formula & case & theory & remark & core-level Al 2p3/2 binding-energy shift (relative to Al bonded to O and 2 C in gaseous AlMe2(OiPr)) [eV] \\
\hline
hydroxylated α-Al$_2$O$_3$ (0001) facet with bridge-bonded OH at a surface concentration of 15.3/nm² & Al atom (in C3H7AlO; bonded to O, and to 3 O of the surface) of the adsorbed product of the step O-H* + O-AlMe(OiPr)* → (O)2Al(OiPr)* + CH4 (earlier: AlMe2(OiPr) monomer binds at O-H and loses Me as CH4), surface coverage 0.73 nm⁻² & HSE06 ΔSCF on r²SCAN+rVV10 geometries & not checked against measurements; the product may have lower forms & -1.84 \\